Calculated properties

monoclinic ScSbSe₃ (space group No. 11) by rVV10 → atomic volume 27.1 Å^3/atom
tetragonal Li₄Tl₂ICl₅ (space group No. 121) by LDA → atomic volume 22.8 Å^3/atom